Calculated properties

| formula | symmetry | system | functional | result |
|---|---|---|---|---|
| Mo$_4$TaN$_5$ | Amm2 | - | r2SCAN | DOS within ~0.4 eV of E$_F$ 0.492 states/eV per atom |
| Ta3W2Fe | P4/mmm | neutral Fe-on-Ta antisite (8-fold site), 24-atom cell | r2SCAN | DOS within ~0.4 eV of E$_F$ 0.669 states/eV per atom; degree of spin polarisation around E$_F$ 28.36 %; total spin moment m$_s$ of the cell 4.779 μ_B; largest on-site spin moment 2.428 μ_B |
| CaCu3Se3 | R-3 | Mg substituting for Ca, 1 in 4 | PBEsol | DOS within ~0.4 eV of E$_F$ 0.584 states/eV per atom |
| ZnPdLa$_2$As$_2$O$_2$ | P-4m2 | tin at the arsenic position (SnAs), 1 in 8 | M06-SX | DOS within ~0.4 eV of E$_F$ 0.157 states/eV per atom |
| Co$_2$VNb | P4/mmm | zinc at the cobalt position ($\mathrm{Zn_{Co}}$), 1 in 16 | PBEsol | DOS within ~0.4 eV of E$_F$ 1.177 states/eV per atom |
| Sc$_8$As$_3$SeS$_4$ | R-3m | phosphorus at the arsenic position (PAs), 1 in 6 | HSE12s | DOS within ~0.4 eV of E$_F$ 0.339 states/eV per atom |
| Pt$_4$Co | I4/mmm | nickel at the cobalt position (NiCo), 1 in 5 | HSE06 | DOS within ~0.4 eV of E$_F$ 0.628 states/eV per atom; degree of spin polarisation around E$_F$ -19.89 %; total spin moment m$_s$ of the cell 15.19 μ_B; largest on-site spin moment 2.392 μ_B |
| Sc$_8$As$_3$Te$_4$S | R-3m | neutral vacancy on the arsenic sublattice (VAs), 32-atom cell | r²SCAN+SOC | DOS within ~0.4 eV of E$_F$ 0.528 states/eV per atom |
| AlCu$_2$Ag$_2$ | P3m1 | gold at the copper position (AuCu) (site 4 of 4), 6.25% Au | r2SCAN | DOS within ~0.4 eV of E$_F$ 0.261 states/eV per atom |
| Co$_2$ScLaGeSi | Imm2 | - | PBEsol | DOS within ~0.4 eV of E$_F$ 0.721 states/eV per atom; G$_{Hill}$ 32.96 GPa; polycrystalline Young's modulus (Hill) 84.96 GPa; maximum zone-centre vibrational frequency of the computational cell 386.2 cm^-1; Poisson's ratio ν$_H$ in the Hill approximation 0.289; longitudinal acoustic velocity (polycrystalline average) 4.195 km/s |
| La2Zn4SnGe3 | P-4m2 | neutral Zn vacancy (site 3 of 3), 30-atom cell | optPBE-vdW | DOS within ~0.4 eV of E$_F$ 0.326 states/eV per atom |
| ReZr$_{14}$Te$_{12}$ | I4/m | - | LDA | DOS within ~0.4 eV of E$_F$ 0.642 states/eV per atom |